Computed values

[DFT (PBEsol)] monoclinic C₂Si₃ [Cm, #8], -1.6% equibiaxial strain in (001): volume = 11.5 Å³ per atom
[hybrid DFT (HSE06)] InAl2N3 [I-4m2], -0.5% biaxial strain in the (001) plane: calculated smallest direct gap = 2.953 eV
[rev-vdW-DF2] orthorhombic MoNb₂ [Cmcm, #63]: volume = 17.0 Å³ per atom
[AM05] CaIrCoSi2 [I-4m2]: calculated band gap = 0.00 eV